- amorphous InGaZnO4, In atom (bonded to 5 O and 1 H; to 6 O without the defect; 2.15 Å from the defect) at an O vacancy holding one H (charge -1; as H on metal; the missing O was bonded to 3 In and 1 Zn; nearest metals Zn at 1.7 Å, In at 2.0 Å, In at 2.3 Å, In at 2.3 Å and Zn at 3.0 Å): r2SCAN (remark: not checked against measurements; a learned potential made the glass; it may ionize in a larger cell; metals trap two of the electrons, and in HSE06 such forms are almost never as stable as charge +1; without the cell's charged background, about 0.2 eV higher per unit of positive charge; with the core hole its sign may differ) In 1s binding energy shift without final-state effects, relative to the In average in the defect-free film 0.24 eV, In 1s binding energy shift in the initial-state approximation, relative to the same atom without the defect 0.21 eV
- (0001) face of ruthenium with 25% of its hcp hollows filled by oxygen in a 2×2 superstructure: RPBE on r2SCAN+rVV10 geometries work function Φ 5.02 eV
- amorphous SiO2 with 4.1 OH per nm², MoCl5 adsorbed on a full inhibitor layer of CF3COOH (bound by CF3COOH + OH* → C2O2F3* + H2O; 3.4 per nm²), 1.45 nm² cell, gas at 10 Pa: transition-state theory on rev-vdW-DF2//r2SCAN+rVV10 (remark: not checked against measurements; one patch of a glass that a learned potential made; the slab has a lower form; with estimated vibrations) log10(equilibrium coverage) of the molecularly adsorbed species at 400 °C, as a fraction of sites and with reactions neglected -10.3
- m-HfO2(001), clean surface, etch step CH3F(g) → CH3 (on 1 O) + F (on 2 Hf) (CH3F breaking its C-F bond), lateral cell area of 1.06 nm²: r2SCAN+rVV10 (remark: not checked against measurements; the surface is metastable, as it has a lower form) adsorption energy of the reactant in the initial state, negative when bound -0.95 eV, ΔE_rxn (separated reactants → product) -2.81 eV
- step NbI5* + H* → NbI4* + HI* on NbSi2(10-12) with Si termination: harmonic transition-state theory on rev-vdW-DF2 (remark: this method missed its lab check on barriers; the surface itself rearranges; further bonds break past the saddle) 300 °C reverse rate constant per site at unit coverages, log10(k/s⁻¹) 3.3
- Si(100)-(2×1) with the dangling bond of every dimer atom saturated by one Cl, surface Si atom (bonded to 3 Si, and to O of the adsorbate; 1.9 Å below the adsorbate-free surface's top heavy atom; one of 2 alike) beside reacted Hf(OMe)4 (turned into C4H12Cl2HfO4 (with Cl2 from the slab, on Si)), adsorbed at a surface density of 0.85 × 10¹⁴ per cm²: r2SCAN+rVV10 (remark: other products may be lower) Si-Si bond length (min) 2.34 Å, upper end of the Si–Si bond-length range 2.41 Å, d(Si–O_ads) 1.70 Å